Simulation summary

DD-PBE0 on HSE06 geometries run on ordered Hf0.5Zr0.5O2 in Pc, (La_Zr–V_O) defect complex, polar orthorhombic phase, Hf and Zr in alternate (001) planes, charge 0, spin 1/2, on the O site with 1 Hf and 2 Zr at a mean 2.11 Å, about C1 symmetry, nucleus: La with 7 O at 2.30 to 2.81 Å, part of the defect, 3.71 Å from the atom with the most spin (remark: the isotropic part lacks core polarization) finished: A_iso(¹³⁹La) = 373 MHz, b(¹³⁹La) (A∥ = a_iso + 2b) = 43.2 MHz
DD-PBE0 on HSE06 geometries run on A-lanthanum(III) oxide, (Hf_La–N_O) defect complex, charge +1, spin 1/2, on the O site with 6 La at a mean 2.73 Å, about C1 symmetry, nucleus: La with 6 O at 2.36 to 2.71 Å and 1 N at 2.75 Å, 2.75 Å from the atom with the most spin (remark: this charge is never the stable one; the isotropic part lacks core polarization) finished: A_iso(¹³⁹La) = -11.8 MHz, b(¹³⁹La) (A∥ = a_iso + 2b) = 1.74 MHz
DD-PBE0 on HSE06 geometries run on HfO2 in Pca21, La on Hf's site next to Ta on Hf's site, charge -3, spin 1/2, about C1 symmetry, nucleus: La with 8 O at 2.23 to 2.57 Å, part of the defect, 3.59 Å from the atom with the most spin (remark: hardly checked against measurements for such a metal; the electron may be partly the host's own; the isotropic part lacks core polarization) finished: A_iso(¹³⁹La) = 0.67 MHz, b(¹³⁹La) (A∥ = a_iso + 2b) = 0.58 MHz